Calculated properties

| Compound | Symmetry | Case | Method | Remark | Result |
|---|---|---|---|---|---|
| EuPtAlGe2 | No. 44 | - | MACE-MPA-0 (machine-learned potential) | - | polycrystalline shear modulus in the Voigt-Reuss-Hill approximation 38.67 GPa; Hill-averaged Young's modulus 100.5 GPa |
| Ga2AlN3 | P-3m1 | at 8 GPa | PBE | doubtful | direction-averaged hole mass m_h (harmonic mean) 0.756 mₑ |
| CuAu-ordered GaP0.5As0.5 | - | - | PBE | - | elastic tensor component C33 112.1 GPa; elastic tensor component C44 57.36 GPa; ν (Hill average) 0.226; Vickers hardness (empirical model) 6.936 GPa; polycrystalline P-wave velocity 5.323 km s⁻¹; transverse sound velocity v_t of the polycrystalline aggregate 3.167 km s⁻¹ |
| ordered In0.5Ga0.5Se | - | sheet | HSE06@PBE | - | theoretical minimum direct band gap 2.325 eV |
| SnZnSSe | - | sheet | HSE06 | doubtful | ionisation energy 5.09 eV |
| ordered W0.5Mo0.5Si2 | No. 3 | - | PET-OMat-S+D3(BJ) (machine-learned potential) | - | mean atomic volume 13.1 A^3/atom |
| RuCo | P3m1 | +1% biaxial strain in the (0001) plane | PBEsol | - | unit cell dimension a 2.640 Å; cell parameter along the c axis 16.03 Å; crystal density 10.98 g/cm³; mean nearest-neighbour (NN) spacing 2.496 Å; shortest Co–neighbor distance in the first coordination shell 2.423 Å; maximum distance from Co to its first-shell neighbors 2.640 Å |
| YGaN2 | P3m1 | -1.2% biaxial strain in the (0001) plane | PBEsol | - | low-frequency dielectric constant 13.8 |
| Hf3Ta2Nb2N7 | No. 160 | - | PET-OMAD-S (machine-learned potential) | - | polycrystalline shear modulus in the Voigt-Reuss-Hill approximation 140.1 GPa; Hill-averaged Young's modulus 359.6 GPa; elastic tensor component C11 446.8 GPa; elastic tensor component C12 147.2 GPa; elastic tensor component C13 227.4 GPa; elastic tensor component C33 389.9 GPa |
| ordered W0.5Mo0.5N | No. 164 | (0001) in-plane biaxial strain of -0.5% | PBE | - | mean atomic volume 10.1 A^3/atom |
| InSbSe3 | R3m | - | r2SCAN | doubtful: it includes the strain energy of another functional's geometry | E_f -0.46 eV per atom |
| PbSnO2 | No. 129 | +1.6% biaxial strain in (001), no Poisson relaxation | PET-OMAD-S+D3(BJ) (machine-learned potential) | - | strain energy per atom 4.795 meV atom⁻¹; mean in-plane stress σ_∥ (positive = tensile) 2.642 GPa |
| AlBN2 | No. 38 | - | r2SCAN+rVV10 | - | theoretical minimum direct band gap 3.518 eV |
| Ga3PAs2 | No. 119 | - | PBEsol | - | electron band mass 0.05 mₑ |
| Co2NiSi6 | No. 164 | under 8 GPa pressure | PBEsol | - | mean atomic volume 12.1 A^3/atom |
| LiBiO2 | No. 166 | - | PBE+D3(BJ) | doubtful: the cell is unstable against strain in DFT | polycrystalline shear modulus in the Voigt-Reuss-Hill approximation 17.87 GPa; Hill-averaged Young's modulus 49.60 GPa; elastic tensor component C11 146.5 GPa; elastic tensor component C12 73.28 GPa; elastic tensor component C13 39.48 GPa; elastic tensor component C33 94.00 GPa |